AgZnNbO4 in #82, -0.75% biaxial strain in the (001) plane; HSE06; me* 0.62 m_e
TlCdCrI6 in #149; LDA; me* 0.64 m_e
IrAuS4 in P2/m; GGA-PBEsol; me* 0.40 m_e
Lu2C3N6 in #12; mTASK; me* 0.79 m_e
zinc-blende BeS in #216, +2% biaxial strain in the (001) plane, other dimensions held; GGA-PBEsol; me* 0.37 m_e
Cd3Zn2Te5 in R3m; GGA-PBEsol; me* 0.06 m_e
C34H20F4O2 in #2; HSE06+D3(BJ) (remark: doubtful); me* 4.09 m_e
C8H12S4 in #2; HSE06+D3 (remark: doubtful); me* 2.45 m_e
K3AlF6 in #148; r²SCAN; me* 0.56 m_e
PtF4 in #109, -0.75% uniaxial strain along [110]; GGA-PBEsol (remark: doubtful: the cells may differ in a second way, such as a distortion that only some of them made, so their differences needn't come from the stated change); me* 4.01 m_e
PbC2O4 in #15, +0.8% biaxial strain in the (010) plane; r2SCAN+rVV10 (remark: doubtful); me* 2.93 m_e
Ca3OTe2 in #164; MVS; me* 0.41 m_e
ordered PbS0.75Te0.25 in #15; GGA-PBEsol (remark: doubtful); me* 0.13 m_e
LuNbO4 in #141; N12; me* 1.06 m_e
C6N6Se3 in #11; LDA (remark: doubtful); me* 1.69 m_e
Ba4SSe3 in Cmmm; TM (remark: doubtful); me* 0.42 m_e
Li5AsO5 in #12; LDA; me* 0.62 m_e
moissanite-6H (SiC), +2.25% shear strain between [1-100] and [11-20]; LDA; me* 0.47 m_e [expt.: unstrained SiC (6H, P63mc): electron mass 0.69 m_e]
Ga2Al5Sb7 in #160, +1% biaxial strain in the (0001) plane; r²SCAN; me* 0.12 m_e
Pd3Sb2S8 in #164; r2SCAN+SOC; me* 0.41 m_e
Mg3MoO6 in #12; HSE06; me* 1.22 m_e
ordered Cs0.5Na1.5S in #115; HSE06; me* 0.33 m_e
Ca3SrNb2O9 in #164; r²SCAN; me* 0.74 m_e
ScNbF8 in #38; rev-vdW-DF2; me* 4.52 m_e
HfSn2S5Se in #8; TM; me* 0.95 m_e
LiZnCdGaSe4 in #82, +1.5% biaxial strain in the (110) plane; HSE06; me* 0.17 m_e
Mg2ZnO3 in #139, -1% biaxial strain in the (100) plane; LDA; me* 0.30 m_e
BaMgAg2Ta2O8 in #147; mBJ; me* 0.58 m_e
ordered In0.5Al0.5Se in #15; MGGAC (remark: doubtful: the gap is so narrow that the bands may be inverted); me* 0.22 m_e
C6H6N4O2 in #2, +2% biaxial strain in the (100) plane; HISS (remark: doubtful); me* 2.07 m_e
KLaSn2O6 in #123, -2.4% uniaxial strain along [100]; GGA-PBEsol; me* 0.22 m_e
MgSn5Te6 in #12; optPBE-vdW (remark: doubtful: the gap is so narrow that the bands may be inverted); me* 0.22 m_e